Calculated properties

Hf6VMoSi4 [C2/m] by HSE06 hybrid DFT -> highest Gamma-point phonon wavenumber of the calculated cell 363.3 cm-1, ΔH_mix relative to Hf3MoSi2 (Cmmm) and Hf3VSi2 (Cmmm) 1.046 meV atom⁻¹
Pb2TeBrCl [C2/m] by DFT-LDA -> highest Gamma-point phonon wavenumber of the calculated cell 166.9 cm-1
Ca2WO5 [C2/m], lattice fixed to that of Sr2WO5 by r2SCAN meta-GGA -> highest Gamma-point phonon wavenumber of the calculated cell 913.6 cm-1
CaBrF [F-43m] by DFT (PBEsol) -> highest Gamma-point phonon wavenumber of the calculated cell 240.0 cm-1